Formula  Space group  Theory  Result
Li₂Sn₂S₃  R3̄m  r2SCAN+rVV10  mean atomic volume 20.8 Å^3/atom
CdZn(CN2)2  I-42d  r2SCAN+rVV10  ρ 3.68 g/cm^3; energy above the convex hull of competing phases 46 meV atom⁻¹; cohesive energy of the solid 4.75 eV per atom
Dy₃PbB(110) slab  Pm3̄m  r2SCAN  workfunction 2.43 eV
Ba₂Zn₅O₇  Cmc2₁  r2SCAN, of the electrons alone, at long wavelengths  refractive index anisotropy (Δn) 0.072; refractive index n 2.054